We ran DFT-PBEsol on FrGaSSe (P-1) (remark: without LO-TO splitting) and found that its maximum zone-center phonon frequency (no LO-TO splitting) is 360 1/cm.
We ran DFT (LDA) on a neutral W-site vacancy (V_W) (next to 3 Ag and 9 Al) in AgAl8CuW2 (#149) (36 atoms per supercell) and found that its density of states N(E) averaged over approximately EF ± 0.4 eV is 0.452 states/eV per atom.
We ran DFT-PBEsol on a (11-20) surface slab of IrNiSrZn (roughly 8 Å in thickness, outermost Ir sites occupied by Ru) and found that its net magnetization is 0.11 μB/atom.
When the (110) surface of MnPd8 (I4/mmm) (11.6 Å film) is calculated with WC, the workfunction is 5.07 eV.
We ran SG4 on a substitutional Cl impurity at the S site (Cl_S) (site 2 of 2) in GaIn7S2Se6 (#6) (1 out of 4) (remark: doubtful: it includes the strain energy of another functional's geometry) and found that its substitution energy E_sub is 0.52 eV.
When a neutral Pt vacancy (site 1 of 4) in Ca2Pt7GaP3 (I-4m2) (26-atom cell) is calculated with DFT-PBEsol, the density of states N(E) averaged over approximately EF ± 0.4 eV is 0.348 states/eV per atom.
We ran DFT-r2SCAN on a substitutional As impurity at the S site (As_S) (next to 2 Hg and 2 Zn) in Cd2Hg2S5Zn (#119) (10% As doping) and found that its lattice parameter along the a axis is 4.065 Å, its cell length c is 29.80 Å, its ⟨dNN⟩ (dopant site, 4-fold coordination) is 2.493 Å and its change in average atomic volume is 1.076 %.
We ran WC on the (110) surface plane of GeIn2S (#122) (d_slab = 4.2 Å) and found that its calculated band-gap energy is 1.35 eV.
When the (010) surface plane of AgCuSnTe3 (#11) (d_slab = 8.6 Å) is calculated with DFT-PBEsol (remark: doubtful), the density of states N(E) averaged over approximately EF ± 0.2 eV is 0.412 states/eV per atom.
When Zn2Al3GaSe8 (R-3m) is calculated with MACE-MPA-0+D3(BJ) (machine-learned potential), the transverse elastic wave velocity in the polycrystal is 2.502 km s⁻¹ and the Debye temperature ΘD from the average sound velocity is 302.2 K.
When the (001) surface plane of AsScSe (#62) (d_slab = 18.1 Å) is calculated with DFT-HSE06, the calculated direct band gap is 1.030 eV.
When neutral Li at an interstitial site (Li_i) in filled skutterudite Fe4P12Th (34 atoms per supercell) is calculated with TM, the calculated largest eigenvalue gap in the neighborhood of the Fermi level is 0.365 eV and the calculated energy gap between occupied and unoccupied states is 0.000 eV.
When the (10-10) surface plane of tantalum arsenide (#194) (d_slab = 17.3 Å) is calculated with DFT-r2SCAN, the workfunction is 4.43 eV.
When the (100) surface of CsAuClF2 (C2/m) (9.4 Å film) is calculated with r²SCAN+SOC, the calculated band-gap energy is 1.10 eV.
We ran PET-OMat-S (machine-learned potential) on Br2PtSe2 (#12) (remark: doubtful: it includes the strain energy of another functional's geometry) and found that its ΔEf is -0.39 eV per atom.
We ran DFT-r2SCAN on Au4In2Sb (R-3m) and found that its density of states N(E) averaged over approximately EF ± 0.2 eV is 0.394 states/eV per atom.